Simulation summary

Q: What does DFT-PBEsol give for Al2Ag3Ni3 (space group #25)?
A: The density of states within about 0.2 eV of the Fermi energy is 0.558 states/eV per atom.

Q: What does SevenNet-l3i5 (machine-learned potential) give for cubic Laves phase Pd2Ca (at 4.5 GPa)?
A: The lowest optical phonon frequency at Γ (imaginary shown as negative) is 63.56 cm-1.

Task: estimate the DFT-PBE result for Tl3CdNa4 (space group #115).
Answer: ρ_calc 6.213 g/cm^3, mean nearest-neighbour distance 3.274 angstrom, lattice constant a 5.338 angstrom, cell parameter along the c axis 7.669 angstrom and mean bond length between the Cd site and its 8 nearest neighbours 3.269 angstrom

Task: estimate the DFT-PBE result for fcc nickel.
Answer: magnetic moment per atom 0.63 μ_B/atom
Experimentally, it has a saturation moment per atom of 0.62 μB (0 K).

Q: What does PBE+U give for Li2Cr3TeO8 (space group P63mc)?
A: The V/N is 10.9 Å3/atom.

Task: estimate the SevenNet-0 (machine-learned potential) result for BiAgO2 (space group #166).
Answer: lowest optical phonon frequency at Γ (imaginary shown as negative) -41.07 cm-1

Q: What does DFT-r2SCAN give for TaBiSr2O6 (space group #123)?
A: The enthalpy of formation is -2.50 eV per atom.

Q: What does DFT (LDA) give for PbSn4Si3 (space group #25) (remark: doubtful)?
A: The density of states within about 0.2 eV of the Fermi energy is 0.140 states/eV per atom.

Q: What does DFT-PBEsol give for TaNbCo4 (space group R-3m) (-2% uniaxial strain along [1-100])?
A: The V/N is 12.1 Å3/atom.

Task: estimate the MACE-MPA-0 (machine-learned potential) result for stishovite (silica).
Answer: energy difference ΔE with respect to the C2/c phase 203.5 meV per atom

Q: What does PET-OMat-S (machine-learned potential) give for Co3Au (space group Pm-3m) (+4.5% uniaxial strain along [111], other dimensions held)?
A: The total energy per atom referenced to zero strain is 23.78 meV per atom and the uniaxial stress σ (positive in tension) is 12.59 GPa.

Q: What does DFT-PBEsol give for anti-CdCl2-type Cs2O (space group R-3m) (-1% biaxial strain in the (0001) plane)?
A: The static dielectric constant is 11.5.